Simulation summary

PBEsol (partly with r2SCAN force constants) + T-matrix and Boltzmann transport predicts that Nb on the C site (Nb_C) in zincblende carborundum (charge state +1, off-center Nb, free-carrier scattering neglected, defect concentration 1×10²⁰ cm⁻³) (remark: the same calculation in r2SCAN missed its lab check on dopants that give free carriers; may not be converged in the phonon mesh; from a small supercell, whose images affect the defect strongly) has a LTC at room temperature with the defect modelled solely by its mass difference ΔM of 197 W/m-K. HSE06 (partly with r2SCAN force constants) + T-matrix and Boltzmann transport gives Ta on the Si site (Ta_Si) in β-trisilicon tetranitride [P6₃/m, no. 176] (charge state +1, free-carrier scattering neglected, defect concentration 1 × 10²⁰ cm⁻³, directionally averaged) (remark: the same calculation in r2SCAN missed its lab check on dopants that give free carriers; the defect's scattering is probably a little low; this method makes the pure crystal's conductivity far too high) a lattice thermal conductivity κL at room temperature for a boundary mean free path of 20 nm of 17.4 W/m-K, a lattice thermal conductivity κL at room temperature for a boundary mean free path of 100 nm of 30.1 W/m-K and a lattice thermal conductivity κL at room temperature for a boundary mean free path of 1000 nm of 41.5 W/m-K. PBEsol (partly with r2SCAN force constants) + T-matrix and Boltzmann transport predicts that Pt on the Al site (Pt_Al) in wurtzite aluminium nitride [P6₃mc, no. 186] (neutral charge state, spin moment 3 μB, defect density 1×10²⁰ cm⁻³) (remark: the same calculation in r2SCAN missed its lab check; leaves out scattering by the defect's spin or reorientation) has a phonon thermal conductivity normal to the c-axis at room temperature of 109 W/m-K and a lattice contribution to the thermal conductivity in the c direction at room temperature of 119 W/m-K. r2SCAN + T-matrix and Boltzmann transport predicts that La on the Mg site (La_Mg) in rocksalt magnesium monoxide (charge state +1, free-carrier scattering neglected, defect concentration 1 × 10²⁰ cm⁻³) (remark: this method missed its lab check on dopants that give free carriers) has a LTC at room temperature with the defect modelled solely by its mass difference ΔM of 43.0 W/m-K.